DFT results

r2SCANh run on NaCaTiTaO₆ in Pc finished: calculated band gap = 3.9 eV
HSEsol, of the electrons alone, at long wavelengths run on defect chalcopyrite ZnGa2Te4 in I-4 finished: birefringence = 0.025, refractive index = 2.944
r2SCAN+rVV10 run on Ag2SbSe3 in C2/m, (111) surface finished: surface energy = 0.2 J/m²
r2SCAN, harmonic run on BaCu₄O₄ in P4/nbm finished: top of the phonon spectrum by r2SCAN = 678 cm⁻¹, lowest phonon among the waves that double the cell (negative if imaginary) by r2SCAN = 25 cm⁻¹, ratio of the lowest phonon gap's upper edge to its lower (1 if there is no gap) by r2SCAN = 1.48, harmonic heat capacity per volume at 298 K by r2SCAN = 2.348 MJ/(m³·K)
DFT-r2SCAN run on (100)-oriented Sc₂Hf₃Ge₄ surface in Pnma finished: work function = 3.7 eV
DFT-PBEsol run on Mg₂Ir₆B in Fm3̄m finished: volume = 14 Å³ per atom
DFT-HSE06 run on AgCd2AlS4 in I-42m finished: highest vibration at Γ, without the longitudinal shift, in HSE06 = 428 cm⁻¹, strength of the strongest infrared line in HSE06 = 922 km/mol per formula unit, strength per volume of all the infrared lines in HSE06 = 13.73 km/mol per Å³, share of the strongest infrared line in the strength of all, in HSE06 = 36 %, frequency of the strongest infrared line in HSE06 = 428 cm⁻¹
r2SCAN, from the Fermi surface run on YRuCu in Imma finished: mean plasma frequency = 4.25 eV
Boltzmann equation in r2SCAN+rVV10, with Zn's mass set to 24.3 run on ordered ZnTe₀.₅S₀.₅ in R3m, temperature: 300, grain: 20, mass of: Zn, mass: 24.3 finished: share of the lattice thermal conductivity that is tunnelling between modes at 300 K by the Boltzmann equation in r2SCAN, with one element's mass changed = 0.75 %, share of the heat-carrying phonons' scattering that is by four-phonon collisions at 300 K by the Boltzmann equation in r2SCAN, with one element's mass changed = 14.4 %, free path beyond which half of the heat is carried at 300 K by the Boltzmann equation in r2SCAN, with one element's mass changed = 71.6 nm, lattice thermal conductivity along a at 300 K by the Boltzmann equation in r2SCAN, with one element's mass changed = 14.47 W/(m K), lattice thermal conductivity along b at 300 K by the Boltzmann equation in r2SCAN, with one element's mass changed = 14.47 W/(m K), lattice thermal conductivity along c at 300 K by the Boltzmann equation in r2SCAN, with one element's mass changed = 11.13 W/(m K)
AMSET (on r2SCAN's bands) run on Ba₅In₄Te₄S₇ in Imm2 finished: mobility of electrons in the photodiode = 66.9 cm²/(V s), mobility of holes in the photodiode = 8.3 cm²/(V s)
G0W0 from r2SCAN run on YGaN₂ in Pmc2₁ finished: calculated excess of the least direct gap over the band gap by G0W0, before the exciton = 0.15 eV
Boltzmann equation in the hybrid HSE06 run on PbZn₂SiN₄ in Pmn2₁ finished: share of the lattice thermal conductivity that is tunnelling between modes at 300 K by the Boltzmann equation in HSE06 = 0.43 %, ratio of the best direction's lattice thermal conductivity to the worst's at 300 K by the Boltzmann equation in HSE06 = 1.28, lattice thermal conductivity in HSE06 at 300 K in the worst direction = 25.5 W/(m K), mean width of the phonons, as a share of their frequency, at 300 K by the Boltzmann equation in HSE06 = 0.76 %, mean lattice thermal conductivity at 300 K by the Boltzmann equation in HSE06 = 29.62 W/(m K)